Simulation summary

Ga2O3 (amorphous), Ga atom (neighbours O at 1.86, 1.93, 1.93 and 1.99 Å; nearest metal Ga at 2.90 Å; 1.85 Å from the defect) at an O vacancy (charge +1; the missing O was bonded to 3 Ga; nearest metals Ga at 1.8 Å, Ga at 1.8 Å, Ga at 2.8 Å, Ga at 3.1 Å and Ga at 3.6 Å) | LAK on r2SCAN geometries (remark: not checked against measurements; a learned potential made the glass; the isotropic part lacks core polarization; this form is never the stable one in HSE06) | isotropic ⁶⁹Ga hyperfine interaction A_iso 820 MHz | ⁶⁹Ga hyperfine tensor principal component with the smallest absolute value 785 MHz | intermediate-magnitude principal value of the ⁶⁹Ga hyperfine tensor 786 MHz | ⁶⁹Ga hyperfine principal value (largest in magnitude) 889 MHz
a-InGaZnO (In:Ga:Zn = 1:4:1), Ga atom (neighbours O at 1.81, 1.85, 1.86 and 1.92 Å; nearest metal Ga at 2.90 Å; 4.75 Å from the defect) at an O vacancy (charge +1; the missing O was bonded to 1 In, 2 Ga and 1 Zn; nearest metals In at 2.1 Å, Ga at 2.4 Å, Zn at 2.6 Å, Ga at 2.8 Å and Zn at 3.2 Å) | HSE06 on r2SCAN geometries (remark: not checked against measurements; a learned potential made the glass; this method's Ga and In couplings were 30 to 70% too small in two measured radicals; the isotropic part lacks core polarization; this form is never the stable one in HSE06) | isotropic ⁶⁹Ga hyperfine interaction A_iso 85.0 MHz | ⁶⁹Ga hyperfine tensor principal component with the smallest absolute value 83.0 MHz | intermediate-magnitude principal value of the ⁶⁹Ga hyperfine tensor 83.0 MHz | ⁶⁹Ga hyperfine principal value (largest in magnitude) 90.0 MHz
amorphous Ga-Zn oxide (Ga:Zn = 1:1), Ga atom (neighbours O at 1.81, 1.86, 1.87 and 1.91 Å; nearest metal Ga at 3.05 Å; 4.68 Å from the defect) at an O vacancy (charge +1; the missing O was bonded to 1 Ga and 3 Zn; nearest metals Ga at 1.8 Å, Zn at 2.1 Å, Zn at 2.7 Å, Ga at 2.8 Å and Zn at 3.1 Å) | HSE06 on r2SCAN geometries (remark: not checked against measurements; a learned potential made the glass; this method's Ga and In couplings were 30 to 70% too small in two measured radicals; the isotropic part lacks core polarization; this form is never the stable one in HSE06) | isotropic ⁶⁹Ga hyperfine interaction A_iso 45.6 MHz | ⁶⁹Ga hyperfine tensor principal component with the smallest absolute value 43.2 MHz | intermediate-magnitude principal value of the ⁶⁹Ga hyperfine tensor 43.8 MHz | ⁶⁹Ga hyperfine principal value (largest in magnitude) 49.8 MHz
amorphous InGaZnO4 of low density (5.53 g/cm³), Ga atom (neighbours O at 1.80, 1.81 and 1.91 Å; nearest metal Zn at 2.76 Å; 1.65 Å from the defect) with the most spin in its sphere at an O vacancy (charge +1; the missing O was bonded to 1 Ga and 2 Zn; nearest metals Ga at 1.6 Å, Zn at 1.9 Å, Ga at 3.0 Å, Zn at 3.2 Å and Ga at 3.7 Å) | DFT-r2SCAN (remark: not checked against measurements; a learned potential made the glass; this method's Ga and In couplings were 30 to 70% too small in two measured radicals; the isotropic part lacks core polarization; this form is never the stable one in HSE06) | isotropic ⁶⁹Ga hyperfine interaction A_iso 1260 MHz | ⁶⁹Ga hyperfine tensor principal component with the smallest absolute value 1196 MHz | intermediate-magnitude principal value of the ⁶⁹Ga hyperfine tensor 1198 MHz | ⁶⁹Ga hyperfine principal value (largest in magnitude) 1384 MHz